Hf3HgN [Pm-3m] by r2SCAN => magnetic moment 0.05 μB/atom
Nb3Se5Br7 [P21/m] by r2SCAN+rVV10 => formation energy -0.92 eV/atom
Li2Pt [Fm-3m] by HSE06 => theoretical least direct gap 0.78 eV, density 6.68 g/cm³, energy above competing phases 325 meV/atom
Tl2Ni3S4 [Fmmm] by r2SCAN, of the electrons alone, at long wavelengths => refractive index 3.239, birefringence 0.405
Ra3B2Se6 [R-3c] by HSE06 => theoretical least direct gap 3.41 eV
LaCo2B2 [I4/mmm] by phonons alone in r2SCAN, at 300 K => mean free path of electrons at 300 K in r2SCAN 7.0 nm
SrCuSn2 [Cmcm] by r2SCAN => theoretical band gap 0.00 eV
Yb2InPb2 [Cmmm] by r2SCAN => magnetic moment 0.00 μB/atom